Calculated properties

| formula | symmetry | system | functional | remark | result |
|---|---|---|---|---|---|
| Sc2TiNbGe2 | P-4m2 | +3% biaxial strain in the (001) plane | DFT (PBEsol) | - | density of states N(E) averaged over approximately E<sub>F</sub> ± 0.2 eV 0.753 states/eV per atom; strain energy per atom 19.21 meV per atom; mean in-plane stress σ<sub>∥</sub> (positive = tensile) 5.835 GPa |
| tetragonal As1 In3 N2 | No. 119 | - | hybrid DFT (HSE06) | - | density of states N(E) averaged over approximately E<sub>F</sub> ± 0.2 eV 0.109 states/eV per atom |
| WC-type zirconium monotelluride | - | +1.2% [11-20] uniaxial strain | hybrid DFT (HSE06) | - | density of states N(E) averaged over approximately E<sub>F</sub> ± 0.2 eV 0.101 states/eV per atom |
| tetragonal Ga1 Ir2 W1 | No. 123 | - | DFT (r2SCAN) | - | density of states N(E) averaged over approximately E<sub>F</sub> ± 0.2 eV 0.323 states/eV per atom; avg. Fermi velocity v<sub>F</sub> 7.191 10⁵ m/s; arithmetic mean of the Voigt and Reuss shear moduli 137.8 GPa; aggregate Young's modulus Y (VRH) 357.1 GPa; C11 570.9 GPa; C12 137.0 GPa |
| body-centered cubic silver | - | +3.6% [001] uniaxial strain | DFT-LDA | - | density of states N(E) averaged over approximately E<sub>F</sub> ± 0.2 eV 0.281 states/eV per atom; avg. Fermi velocity v<sub>F</sub> 13.73 10⁵ m/s; σ (uniaxial, tension positive) -1.291 GPa |
| Zr2Te | Cmcm | +3% biaxial strain in the (010) plane | r2SCAN+SOC | - | density of states N(E) averaged over approximately E<sub>F</sub> ± 0.2 eV 0.644 states/eV per atom |
| tetragonal As1 In2 P1 | No. 123 | - | DFT (PBEsol) | - | density of states N(E) averaged over approximately E<sub>F</sub> ± 0.2 eV 0.518 states/eV per atom; avg. Fermi velocity v<sub>F</sub> 6.938 10⁵ m/s |
| tetragonal Co1 Ti1 | No. 123 | using the TiIr cell parameters | DFT (PBEsol) | - | density of states N(E) averaged over approximately E<sub>F</sub> ± 0.2 eV 1.395 states/eV per atom; avg. Fermi velocity v<sub>F</sub> 2.675 10⁵ m/s; max. atomic spin moment m<sub>s</sub> 0.000 μB |
| cubic Pt1 Rh1 V4 | No. 216 | - | DFT (r2SCAN) | - | density of states N(E) averaged over approximately E<sub>F</sub> ± 0.2 eV 0.833 states/eV per atom |
| cubic Ca2 Fe1 Hf1 O6 | No. 225 | - | WC | - | density of states N(E) averaged over approximately E<sub>F</sub> ± 0.2 eV 0.344 states/eV per atom; spin polarization near E<sub>F</sub> -100 %; max. atomic spin moment m<sub>s</sub> 1.655 μB |
| cubic Ce1 In1 Pt4 | No. 216 | +2% isotropic strain within the (001) plane | DFT (r2SCAN) | - | density of states N(E) averaged over approximately E<sub>F</sub> ± 0.2 eV 0.806 states/eV per atom; strain energy per atom 9.566 meV per atom; mean in-plane stress σ<sub>∥</sub> (positive = tensile) 3.944 GPa |
| cubic Cr1 Rh3 | No. 221 | +3.6% [111] uniaxial strain | WC | - | density of states N(E) averaged over approximately E<sub>F</sub> ± 0.2 eV 1.044 states/eV per atom; avg. Fermi velocity v<sub>F</sub> 4.499 10⁵ m/s; spin polarization near E<sub>F</sub> 34.84 %; max. atomic spin moment m<sub>s</sub> 1.867 μB |
| hexagonal La1 Pb1 Pd1 | No. 187 | - | DFT (PBEsol) | doubtful | density of states N(E) averaged over approximately E<sub>F</sub> ± 0.2 eV 0.434 states/eV per atom; avg. Fermi velocity v<sub>F</sub> 4.836 10⁵ m/s |
| tetragonal Ag1 In3 N2 Se2 | No. 115 | - | DFT (r2SCAN) | - | density of states N(E) averaged over approximately E<sub>F</sub> ± 0.2 eV 0.139 states/eV per atom |
| monoclinic C2 Ge2 Pb1 Si3 | No. 8 | at 1.5 GPa | SCAN | - | density of states N(E) averaged over approximately E<sub>F</sub> ± 0.2 eV 0.240 states/eV per atom |
| PtCoO2 | R-3m | +1.12% shear strain between [1-100] and [0001] | optB86b-vdW | - | density of states N(E) averaged over approximately E<sub>F</sub> ± 0.2 eV 0.205 states/eV per atom; avg. Fermi velocity v<sub>F</sub> 5.619 10⁵ m/s |